amorphous InGaZnO4, O atom (bonded to 1 In, 1 Ga and 2 Zn; 3.99 Å from the defect) at an O vacancy holding one H (charge -1; as H on metal; the missing O was bonded to 2 In and 1 Zn; nearest metals In at 2.0 Å, In at 2.1 Å, Zn at 2.4 Å, Ga at 2.8 Å and Ga at 2.9 Å) / r²SCAN (remark: such values missed their lab check; a learned potential made the glass; metals trap two of the electrons, and in HSE06 such forms are almost never as stable as charge +1) / quadrupole coupling C_Q of ¹⁷O -1.18 MHz / field-gradient asymmetry η 0.70